DFT results

barium yttrium oxide (Pnma, orthorhombic) was studied in py-sc-fermi, on r2SCAN's energies with HSE06's band edges, where its Fermi level at 700 K, above the valence-band top equals 1.10 eV and its log10 of the free holes per cm³ at 700 K equals 12.8.
Within py-sc-fermi, on r2SCAN's energies with HSE06's band edges, scheelite strontium tungstate (I41/a, tetragonal) is found to have a Fermi level at 700 K, above the valence-band top of 1.68 eV and a log10 of the free holes per cm³ at 700 K of 9.1.
spinel ZnSc2O4 was studied in py-sc-fermi, on r2SCAN's energies with HSE06's band edges (remark: or more), where its Fermi level at 700 K, above the valence-band top equals 1.79 eV.
CdSb2O6 (P-31m) was studied in py-sc-fermi, on r2SCAN's energies with HSE06's band edges, where its Fermi level at 700 K, above the valence-band top equals 1.93 eV and its log10 of the free holes per cm³ at 700 K equals 7.7.
Within py-sc-fermi, on r2SCAN's energies with HSE06's band edges, La3GaO6 (Cmc21, orthorhombic) is found to have a Fermi level at 700 K, above the valence-band top of 1.36 eV and a log10 of the free holes per cm³ at 700 K of 11.5.
Within py-sc-fermi, on r2SCAN's energies with HSE06's band edges, LuTa3O9 (P21/m) (remark: or more) is found to have a Fermi level at 700 K, above the valence-band top of 2.28 eV.